| crystal | symmetry | functional | Abbe number on HSE06's bands | electronic permittivity by independent particles on HSE06's bands | absorption coefficient at 193 nm on HSE06's bands [per μm] | experiment |
|---|---|---|---|---|---|---|
| tetragonal Li2FeInO4 | I-4m2 | HSE06 with independent particles | 21.1 | 3.93 | 52.54 | - |
| rhombohedral lanthanum orthoferrite | - | HSE06 with independent particles | 22.7 | 4.74 | 46.03 | - |
| MoO3 | Pc | HSE06 with independent particles | 15.8 | 5.26 | 112.22 | MoO3 (Pnma): electronic permittivity 5 (300 K, average over directions) |
| 4H-zinc(II) sulfide | - | HSE06 with independent particles | 20.1 | 4.94 | 78.74 | ZnS (phase not stated): electronic permittivity 5.13 |
| monoclinic BaPdF5 | C2/c | HSE06 with independent particles | 3.7 | 3.34 | 34.39 | - |
| Li3LuAt6 | C2 | HSE06 with independent particles | 16.1 | 4.78 | 105.41 | - |
| cubic Cs2RbFeF6 | Fm-3m | HSE06 with independent particles | 67.7 | 2.27 | 3.84 | - |